Calculated properties

Formula	Case	Functional	Remark	Result
Mo(110) with one threefold-site O atom per two top-layer Mo atoms (2×1 periodicity)	surface Mo atom (bonded to O and 10 Mo, and to F of the adsorbate; 1.1 Å below the adsorbate-free surface's top heavy atom; one of 4 alike) beside the adsorbed product of the step WF6 → WF5* + F*, adsorbate coverage of 0.89 per nm²	r²SCAN on r²SCAN+rVV10 geometries	the product may have lower forms	ground-state Bader charge of Mo 0.53 e; Bader charge of Mo with the core hole (hole charge included) 0.10 e; spread of the Mo 3d5/2 initial-state shifts across like atoms (highest minus lowest) 0.33 eV
clean Ge(100)-p(2×2) with buckled dimers	Mo atom (in C5MoO5; bonded to 5 C, and to 2 Ge of the surface) of reacted Mo(CO)6 (split into C5MoO5 (on Ge) and CO (on Ge)), adsorbate coverage of 0.78 per nm²	r²SCAN on r²SCAN+rVV10 geometries	other products may be lower	ground-state Bader charge of Mo 1.26 e; Bader charge of Mo with the core hole (hole charge included) 0.91 e; number of electrons gained by the adsorbate on core-hole formation from Bader analysis, which overestimates the charge transfer 0.52
monoclinic HfO2(010) between Mo(110) electrodes	Mo atom (bonded to 9 Mo at 2.57 to 3.19 Å and 1 Hf at 3.32 Å; in the electrode's outer plane) in a stack	DFT-r2SCAN	one small model of the interface	ground-state Bader charge of Mo 0.02 e
an extra Mo atom in amorphous Ta50N32O18	relaxed from the largest voids, mean over sites	DFT-r2SCAN	a learned potential made the glass	Mo Bader charge in the transition state for the lowest-barrier migration hop 1.02 e; Bader volume of Mo at the transition state of the easiest hop 15.2 Å³; magnetic moment of Mo at the saddle point of the lowest-barrier hop 0.4 Bohr magnetons; first-neighbor distance of Mo at the saddle of the hop with the lowest activation energy 1.97 Å
one Mo atom on substrate-free monolayer 1H-TaS2 with one vacant Ta site	at its final position after adsorption	rev-vdW-DF2	-	Mo Bader charge 1.10 e; Hirshfeld spin moment of Mo 0.00 Bohr magnetons; net spin magnetization 0 Bohr magnetons; shortest Mo–S interatomic distance 2.46 Å; shortest Mo–Ta interatomic distance 3.23 Å
α-cristobalite SiO2(101) with 4.9 single silanols per nm²	Mo atom (in Cl2H2MoNO; bonded to O, N and 2 Cl, and to O of the surface) of the adsorbed product of the step O-MoOCl3* + NH3 → O-MoOCl2(NH2)* + HCl (earlier: MoOCl4 binds at O-H and loses Cl as HCl), coverage 0.61 per nm²	r²SCAN on r²SCAN+rVV10 geometries	the product may have lower forms	ground-state Bader charge of Mo 2.55 e
(111) facet of MgO, hydroxylated to 13.1 bridging OH per nm²	Mo atom (in ClMoO2; bonded to 2 O and Cl, and to 3 O of the surface) of the adsorbed product of the step O-H* + MoO2Cl2 → O-MoO2Cl* + HCl, adsorbate coverage of 1.09 per nm²	r²SCAN on r²SCAN+rVV10 geometries	the product may have lower forms; less sure, as electrons probably drifted into a level that the hole pulls down	Bader charge of Mo with the core hole (hole charge included) 2.33 e; number of electrons gained by the adsorbate on core-hole formation from Bader analysis, which overestimates the charge transfer 0.54
amorphous Al2O3 between Mo(110) electrodes	Mo atom (bonded to 1 O at 2.27 Å, 8 Mo at 2.61 to 3.21 Å and 1 Al at 2.78 Å; in the electrode's outer plane) in a stack	DFT-r2SCAN	one small model of the interface; the stack has a lower, rebuilt form	ground-state Bader charge of Mo 0.06 e